hydroxylated wurtzite ZnO(0001), with 5.6 bridging OH per nm², surface Zn atom (bonded to 4 O; 1.2 Å below the adsorbate-free surface's top heavy atom; one of 4 alike) beside reacted SiH2Cl2 (split into ClH2Si (on O) and Cl (on Zn)), coverage 0.92 per nm² by PBEsol ΔSCF on r2SCAN+rVV10 geometries (remark: its lab check passed, but had no case like this; the slab has an unscreened polarization field; the slab's own field lowers the top's lines by roughly 0.2 eV against the substrate's; other products may be lower) → zinc 2p3/2 core-electron binding energy shift (ΔCEBE) from the same level in the substrate 0.26 eV